formula	functional	remark	result
HfF4 + HCOOH → Hf(HCOO)F3 + HF (gas-phase protonolysis)	CCSD(T)//ωB97X-D3(BJ)	the same calculation in ωB97M-V missed its lab check on activation energies; the saddle lies below the separated products; its basis overbinds saddles with such heavy atoms, so the barrier is probably too low	enthalpy of the singlet transition state relative to the separated reactants at 298 K -22.9 kJ mol⁻¹
gas-phase reaction Y(MeCp)3 + NH3 → Y(MeCp)2(NH2) + MeCpH	ωB97M(2)//PBE0-D3(BJ)	not checked against measurements; the saddle lies below the separated products; the barrier from the reactants' complex may be much higher	single-step enthalpy of the transition state relative to separated reactants at 298 K 63.3 kJ mol⁻¹
the gas-phase reaction InH2(NEtMe) → InH + HNEtMe	ωB97M(2)//PBE0-D3(BJ)	not checked against measurements	enthalpy of activation at 298 K (one step) 199.1 kJ mol⁻¹
WOCl4 + HI → WOCl3I + HCl (gas-phase protonolysis)	PBE0-D3(BJ)//ωB97X-D3(BJ)	the same calculation in ωB97M-V missed its lab check on activation energies	enthalpy of the singlet transition state relative to the separated reactants at 298 K 34.0 kJ mol⁻¹
gas-phase reaction SbH2(NMe2) → SbH3 + MeN=CH2	CCSD(T)//PBE0-D3(BJ)	not checked against measurements	enthalpy of activation at 298 K (one step) 287.0 kJ mol⁻¹
gas-phase reaction GeI4 + H2O → GeI3(OH) + HI	ωB97M-V//PBE0-D3(BJ)	not checked against measurements; the barrier from the reactants' complex may be much higher	single-step enthalpy of the transition state relative to separated reactants at 298 K 98.9 kJ mol⁻¹; single-step activation free energy from separated reactants at 298 K and 1 bar 140 kJ mol⁻¹; single-step activation free energy from separated reactants at 500 K and 1 bar 168 kJ mol⁻¹; single-step activation free energy from separated reactants at 700 K and 1 bar 197 kJ mol⁻¹
the gas-phase reaction SiMe3(OEt) + NH3 → SiMe2(NH2)(OEt) + CH4	CCSD(T)//PBE0-D3(BJ)	not checked against measurements; the barrier from the reactants' complex may be much higher	single-step enthalpy of the transition state relative to separated reactants at 298 K 202.4 kJ mol⁻¹
the gas-phase silylation MoF5 + SiH4 → Mo(SiH3)F4 + HF	r2SCAN-D4//ωB97X-D3(BJ)	not checked against measurements	doublet TS enthalpy relative to isolated reactants (T = 298 K) 119.0 kJ mol⁻¹